First-principles data

Q: What does MACE-MPA-0 (machine-learned potential) give for CuNi4GaSe8 (No. 216) (-0.75% biaxial strain in the (110) plane)?
A: The energy relative to the unstrained cell is 0.795 meV/atom and the mean in-plane stress, positive in tension is -0.892 GPa.